Calculations on H transfer from adsorbed CH3CH2OH to the surface, leaving adsorbed CH3CH2O, on Rh(111) already bearing 1.9 MeCp ligands per square nanometer (slab area 1.57 × 10⁻¹⁴ cm² per cell) with r2SCAN+rVV10//rev-vdW-DF2 (remark: the same calculation in rev-vdW-DF2 missed its lab check on clean surfaces' barriers; the slab's lower magnetic state isn't used) yield an energy barrier for the surface reaction from the adsorbed initial state of 0.65 eV and an activation energy of the reverse reaction from the separately adsorbed products of 0.93 eV.